First-principles data

Calculations on W₃Ta₈Mo (Immm) (at p = 8 GPa) with r²SCAN (remark: without LO-TO splitting) yield a highest optical phonon frequency at Γ of 228 cm^-1.
With r2SCAN+D3(BJ), we obtain for Al₅Sn (Cmmm) (constrained to the Al₅Ge lattice) a mean density of states in a window of roughly ±0.2 eV centred on E_F of 0.370 states/eV per atom.